Calculated properties

[r²SCAN+rVV10] α-cristobalite SiO₂(101) surface with 4.9 single silanol groups per nm², C atom (in C12H15HfS; bonded to H, 2 C and Hf; one of 8 alike) of the adsorbed product of the step O-Hf(MeCp)2(OMe)* + H2S → O-Hf(MeCp)2(SH)* + MeOH (earlier: Hf(MeCp)2Me(OMe) binds at O-H and loses Me as CH4), surface coverage 0.61 nm⁻² (remark: the product may have lower forms): d_C-H = 1.08 Å, d_min(C–C) = 1.41 Å, longest C–C bond = 1.42 Å, d_C-Hf = 2.46 Å, vertical distance above the highest heavy atom of the adsorbate-free surface = 1.6 Å
[r²SCAN+rVV10] clean Mo(110), C atom (bonded to H and 2 C, and to 2 Mo of the surface) of intact adsorbed aniline, surface coverage 0.89 nm⁻²: d_C-H = 1.10 Å, length of the C–C bond = 1.46 Å, minimum C–Mo bond distance to the substrate = 2.48 Å, longest adsorbate–surface C–Mo bond = 2.54 Å, vertical distance above the highest heavy atom of the adsorbate-free surface = 2.0 Å
[r²SCAN+rVV10] clean Ru(0001), C atom (bonded to H and 2 C, and to Ru of the surface; one of 3 alike) of intact adsorbed aniline, surface coverage 0.99 nm⁻²: d_C-H = 1.09 Å, d_min(C–C) = 1.43 Å, longest C–C bond = 1.45 Å, carbon–ruthenium bond distance to the surface = 2.15 Å, vertical distance above the highest heavy atom of the adsorbate-free surface = 2.2 Å
[r²SCAN+rVV10] hydroxylated α-Al₂O₃(0001) (15.3 bridging OH/nm²), C atom (in C13H17HfO; bonded to H, 2 C and Hf; C-C 1.45 to 1.46 Å, C-Hf 2.49 Å) of the adsorbed product of the step O-H* + Hf(MeCp)2Me(OMe) → O-Hf(MeCp)2(OMe)* + CH4, surface coverage 0.73 nm⁻² (remark: the product may have lower forms): d_C-H = 1.09 Å, vertical distance above the highest heavy atom of the adsorbate-free surface = 2.7 Å
[r²SCAN+rVV10] bare Ir(111), C atom (in C5H5; bonded to H and 2 C, and to Ir of the surface; C-C 1.49 Å, C-surface Ir 2.11 Å) of the adsorbed product of the step RuCp2 → Ru(C5H5)* + C5H5*, coverage 0.98 per nm² (remark: the product may have lower forms): d_C-H = 1.09 Å, vertical distance above the highest heavy atom of the adsorbate-free surface = 2.1 Å
[r²SCAN+rVV10] fluorinated monoclinic HfO₂(-111) surface (18.3 F/nm²), C atom (bonded to 3 H and N; one of 2 alike) of intact adsorbed SiMe3(NMe2), surface coverage 0.76 nm⁻² (remark: the surface is metastable, as it has a lower form; a bond of the surface opens): d_C-H = 1.09 Å, d_C-N = 1.50 Å, vertical distance above the highest heavy atom of the adsorbate-free surface = 2.0 Å
[r²SCAN+rVV10] clean surface of InGaZnO₄ in the amorphous phase, C atom (bonded to H, N and 2 C; one of 2 alike) of intact adsorbed SiH3(NiPr2), surface coverage 0.86 nm⁻² (remark: one small patch, and a learned potential made the glass; partly dissociated, with a bond stretched by over 18%; at best metastable, as a reacted form is lower; a bond of the surface opens): d_C-H = 1.10 Å, d_C-N = 1.51 Å, length of the C–C bond = 1.53 Å, vertical distance above the highest heavy atom of the adsorbate-free surface = 1.8 Å
[r²SCAN+rVV10] clean AlN(10-10), C atom (bonded to 2 H, O and C) of intact adsorbed EtOH, surface coverage 1.08 nm⁻² (remark: at best metastable, as a reacted form is lower): d_C-H = 1.09 Å, d_C-O = 1.46 Å, length of the C–C bond = 1.51 Å, vertical distance above the highest heavy atom of the adsorbate-free surface = 2.7 Å
[r²SCAN+rVV10] gaseous tris(methylcyclopentadienyl)yttrium (Y(MeCp)3), C atom (bonded to H, 2 C and Y; C-C 1.41 Å, C-Y 2.72 Å; one of 6 alike), one molecule in free space: d_C-H = 1.08 Å
[r²SCAN+rVV10] bare Si(100) in the p(2×2) buckled-dimer reconstruction, C atom (bonded to 3 H and N; one of 2 alike) of intact adsorbed HNMe2, surface coverage 0.85 nm⁻²: d_C-H = 1.09 Å, d_C-N = 1.49 Å, vertical distance above the highest heavy atom of the adsorbate-free surface = 2.4 Å
[r²SCAN+rVV10] clean W(110), C atom (in C8H8O2Ru; bonded to H, 2 C and Ru; one of 4 alike) of reacted tricarbonyl(1,3-cyclohexadiene)ruthenium (split into C8H8O2Ru (on W) and CO (on W)), surface coverage 0.88 nm⁻² (remark: other products may be lower): d_C-H = 1.08 Å, d_min(C–C) = 1.40 Å, longest C–C bond = 1.50 Å, d_C-Ru = 2.38 Å, vertical distance above the highest heavy atom of the adsorbate-free surface = 3.7 Å
[r²SCAN+rVV10] clean Co(0001), C atom (bonded to H and 2 C, and to Co of the surface; one of 2 alike) of intact adsorbed pyrrole, surface coverage 1.19 nm⁻²: d_C-H = 1.08 Å, d_min(C–C) = 1.43 Å, longest C–C bond = 1.46 Å, carbon–cobalt bond distance to the surface = 2.08 Å, vertical distance above the highest heavy atom of the adsorbate-free surface = 2.1 Å